Simulation summary

DFT (r2SCAN) predicts that the (100) surface plane of Cu2 In1 Lu2 in P4/mbm, tetragonal (7.2 Å slab) (remark: doubtful) has a N(E) within ~0.2 eV of EF of 0.769 states/eV per atom.
SOGGA11 gives a neutral Ti vacancy in TiIr2In in P4/mmm (32-atom cell, from the pure elements) (remark: doubtful: it includes the strain energy of another functional's geometry) an energy of formation of 3.4 eV.
DFT-PBEsol gives N substituting for O in CdO in Fm-3m (1 in 16) a substitution energy of 4.4 eV.
PBEsol+DMFT predicts that Co4 Rh1 in R-3m, rhombohedral has a largest paramagnetic-state d-shell local moment at long times of 0.869 μ_B, a maximum equal-time d-shell moment of 1.660 μ_B and a ratio of the quasiparticle effective mass to the band mass of 2.284.
DFT-PBEsol gives Al2 As2 Ga4 N3 P1 in R3, rhombohedral a N(E) within ~0.4 eV of EF of 0.134 states/eV per atom and a mixing enthalpy with respect to R3 Ga4Al2N3P3 and R3 Ga4Al2N3As3 of 3.602 meV/atom.
optB88-vdW gives an ultrathin sheet of Pt3 Se7 Te1 Ti1 in Cm, monoclinic (2 monolayers) a cleaving energy of 0.4 J/m2.
DFT (r2SCAN) predicts that the v_F (q = 0) defect (site 4 of 4) in Cd1 F7 Tl1 Zr1 in Cmcm, orthorhombic (40 atoms per supercell) (remark: doubtful: a label or description may not fit the structure that was computed) has a largest on-site spin moment of 0.144 μ_B.
DFT (r2SCAN) gives the v_Bi (q = 0) defect (12-fold site) in Ba5 Bi2 O2 in P4/mmm, tetragonal (36 atoms per supercell) an average outward relaxation of the first-neighbor shell around the defect of 0.057 Å and a maximum displacement of a host atom from its unrelaxed position of 0.068 Å.
DFT (r2SCAN) predicts that the (110) surface plane of N5 Nb4 in I4/m, tetragonal (14.5 Å slab) has a calculated band gap Eg of 0.0 eV.
DFT-PBEsol predicts that a (100)-oriented film of Mn2 Pt5 Zn1 (t_film ≈ 8 Å, surface ∥ parent {110}_cubic, outermost Mn → Cr) has a magnetic moment per atom of 1.0 μ_B/atom.
DFT-PBEsol predicts that the As_Sb defect in Pd3 Sb4 U3 in I-43d, cubic (1 out of 16) has a length of lattice vector a of 9.565 Å, a mean dopant–neighbour distance over the 3 closest atoms of 2.614 Å and a volumetric strain based on volume per atom of -0.683 %.
vdW-DF gives the (010) surface plane of Ni1 O4 W1 in P2/c, monoclinic (11.2 Å slab) (remark: not the ground state) a VBM depth below vacuum of 7.5 eV.
hybrid DFT (HSE06) gives the (100) surface plane of Pd1 Sn2 Sr1 Zn1 in P4/nmm, tetragonal (6.8 Å slab) a calculated band gap Eg of 0.0 eV.
DFT (LDA) gives Ga5N3As2 in C2 (remark: doubtful: it includes the strain energy of another functional's geometry) an E_f of -0.4 eV per atom.
DFT (r2SCAN) predicts that the v_Y (q = 0) defect in Ni4 Sb2 Y1 in P4_2/mnm, tetragonal (28-atom host supercell, chemical potentials taken from the elemental phases) has an energy of formation of 2.7 eV.
BEEF-vdW predicts that Ca3 Ni2 O6 in I4/mmm, tetragonal has a N(E) within ~0.4 eV of EF of 0.364 states/eV per atom, a degree of spin polarisation around EF of 26.84 % and a largest on-site spin moment of 0.628 μ_B.
SCAN gives Pd1 Pt3 Se3 Te5 in R3, rhombohedral (remark: doubtful: it includes the strain energy of another functional's geometry) an E_f of -0.3 eV per atom.
DFT-PBEsol predicts that the (101) surface plane of Ag3 Cu2 in P4/nmm, tetragonal (5.6 Å slab) has a N(E) within ~0.2 eV of EF of 0.287 states/eV per atom.
DFT (r2SCAN) predicts that the Te_Al defect in cubic AlP (doped with 6.25% tellurium) (remark: doubtful: the moment doesn't fit the electron count, so bands are partly filled on this k-mesh) has a total spin moment ms of the cell of 0.556 μ_B and a largest on-site spin moment of 0.112 μ_B.
MS1 predicts that In3 La10 Sb3 in P-62m, hexagonal has a N(E) within ~0.4 eV of EF of 1.092 states/eV per atom.
N12 predicts that the (001) surface of NbVSi in Pnma (3.9 Å film) has a workfunction of 4.1 eV.
DFT (r2SCAN) predicts that the (001) surface plane of Bi1 O1 Sc2 in P4/nmm, tetragonal (8.3 Å slab) has a N(E) within ~0.2 eV of EF of 0.690 states/eV per atom.
hybrid DFT (HSE06) predicts that the v_Ga (q = 0) defect (site 1 of 6) in Al1 As1 Ga3 N3 in Pm, monoclinic (32-atom host supercell, chemical potentials taken from the elemental phases) (remark: doubtful: it includes the strain energy of another functional's geometry) has an energy of formation of 2.1 eV.
DFT (r2SCAN) gives As substituting for Si in Y3Ag3Si2Ge in P31m (1 in 6) a substitution energy of -1.0 eV.